crystal, symmetry, functional, result
orthorhombic Rb2O2, No. 62, r2SCAN meta-GGA, net moment 0.00 μB/atom
KNa2LiBe2F8, P-3m1, r2SCAN meta-GGA, density 2.79 g/cm³; energy above competing phases 5 meV/atom; cohesive energy 4.66 eV/atom
KNi3CrO8, Cm, r2SCAN meta-GGA, density 5.04 g/cm³; energy above competing phases 73 meV/atom; cohesive energy 4.56 eV/atom; states at Fermi level 0.30 per eV per atom
tetragonal MgRh2H5, No. 107, r2SCAN meta-GGA, volume 8.3 Å³/atom